Simulation summary

Compound & System & Method & Remark & Result \\
\hline
clean amorphous Al$_2$O$_3$ & C atom (in C4H12NSi; bonded to 3 H and Si; one of 2 alike) of reacted SiMe3(NMe2) (split into C4H12NSi (on Al and O) and CH3 (on Al)), adsorbed at an areal density of 0.90/nm² & r2SCAN ΔSCF on r2SCAN+rVV10 geometries & not checked against measurements; one small patch, and a learned potential made the glass; other products may be lower & C 1s binding energy shift vs. C bound to 3 H and Si in gas-phase DMATMS 0.56 eV; initial-state component of the C 1s chemical shift with respect to C with one Si and 3 H neighbours in N,N-dimethyltrimethylsilylamine vapour 1.35 eV; electronic relaxation component of the C 1s core-electron binding energy (CEBE) shift from C coordinated by 3 H and one Si in gas-phase N,N-dimethyltrimethylsilylamine -0.79 eV \\
OH-terminated α-cristobalite SiO$_2$(101) bearing 4.9 single Si–OH groups per square nanometer & C atom (in C5H5Ni; bonded to H, 2 C and Ni; one of 5 alike) of the adsorbed product of the step O-H* + NiCp2 → O-Ni(C5H5)* + CpH, adsorbed at an areal density of 0.61/nm² & r2SCAN ΔSCF on r2SCAN+rVV10 geometries & not checked against measurements; the product may have lower forms & C 1s core-level shift with respect to C bound to 4 H atoms in gaseous CH$_4$ -0.23 eV; C 1s XPS shift due to initial-state effects, relative to C with 4 bonded H neighbors in CH$_4$ vapor 1.89 eV; final-state contribution to the C 1s core-level shift relative to C bonded to 4 H in gas-phase CH$_4$ -2.12 eV \\
fluorinated monoclinic HfO2(-111), with 18.3 F per nm² & C atom (bonded to H, O and 2 C) of intact adsorbed AlMe2(OiPr), coverage 0.76 per nm² & r2SCAN ΔSCF on r2SCAN+rVV10 geometries & not checked against measurements; the surface is metastable, as it has a lower form; a bond of the surface opens & C 1s binding energy shift relative to C bonded to H, O and 2 C in gas-phase AlMe2(OiPr) 1.93 eV; initial-state part of the C 1s shift (relative to C bonded to H, O and 2 C in gaseous AlMe2(OiPr)) 2.85 eV; final-state (screening) contribution to the C 1s core-level binding-energy shift relative to C bonded to H, O and 2 C in gaseous AlMe2(OiPr) -0.92 eV \\